The reaction HfCp(NMe2)3 → Hf(NMe2)3* + C5H5* (HfCp(NMe2)3 = (cyclopentadienyl)tris(dimethylamido)hafnium) on bare TiSi2 (C54) (001) (1.57 nm² cell, gas at 10 Pa) was studied in transition-state theory on r2SCAN+rVV10 (remark: this method missed its lab check on sticking probabilities; a higher saddle may lie on the way; the adsorbed molecule has a nearly broken bond; the slab has a lower form; with estimated vibrations), where its log10 of the pre-exponential factor for the reaction from the adsorbed state in s⁻¹ at 250 °C equals 12.0 and its decadic logarithm of the rate coefficient in s⁻¹ for reaction out of the adsorbed state at 250 °C equals 6.8.
Within a collision-limit estimate on ωB97M(2)//PBE0-D3(BJ), the gas-phase reaction TeHCl → TeCl + H (remark: not checked against measurements; spin-orbit coupling is treated only roughly) is found to have a log10 of an upper bound on the high-pressure rate constant in s⁻¹ at 200 °C of -12.6, a log10 of an upper bound on the high-pressure rate constant in s⁻¹ at 300 °C of -7.7 and a log10 of an upper bound on the high-pressure rate constant in s⁻¹ at 400 °C of -4.2.